| compound | space group | method | heat of formation [eV/atom] | experimental value |
|---|---|---|---|---|
| Sc5Fe2Bi | P4/mmm | r2SCAN meta-GGA | -0.2 | - |
| ordered NaMg1.2Zn0.8AlS4 | Cm | r2SCAN meta-GGA | -1.3 | - |
| Mn2Fe3Ge | P63/mmc | r2SCAN meta-GGA | 0.0 | - |
| hafnium nickel silicide HfNiSi | Pnma | r2SCAN meta-GGA | -0.9 | - |
| strontium aluminum oxide Sr3Al2O6 | I4/mmm | r2SCAN meta-GGA | -3.2 | Sr3Al2O6 (Pa-3): formation enthalpy -3544.7 kJ/mol (298 K) |
| intermetallic Ti5CuSn3 | P63/mcm | r2SCAN+rVV10 | -0.4 | - |
| Tl7Ca2Cd12Te9F17 | P-4m2 | r2SCAN meta-GGA | -1.8 | - |
| iridium silicide Ir2Si | P-62m | r2SCAN meta-GGA | -0.3 | - |
| hafnium iron cobalt antimonide Hf2FeCoSb2 | P-4m2 | r2SCAN meta-GGA | -0.5 | - |
| zirconium tungsten silicide ZrWSi | P-62m | DFT (PBEsol) | -0.6 | - |
| titanium molybdenum boride Ti2MoB2 | P4/mbm | r2SCAN meta-GGA | -0.7 | - |
| tungsten oxide WO3 | P4/nmm | r2SCAN meta-GGA | -2.3 | WO3 (yellow, P21/c): formation enthalpy -200.8 kcal/mol, or -2.177 eV/atom (298 K) |
| MnFe6CoRhPt | P4mm | r2SCAN meta-GGA | -0.2 | - |
| InGeSbO6 | P321 | r2SCAN+rVV10 | -1.8 | - |
| ordered Hf0.875Zr0.125O2 | I-4m2 | r2SCAN meta-GGA | -3.7 | - |
| WC-type NbN | P-6m2 | r2SCAN meta-GGA | -1.3 | NbN (ε, hexagonal, P63/mmc): formation enthalpy -236.6 kJ/mol, or -1.226 eV/atom |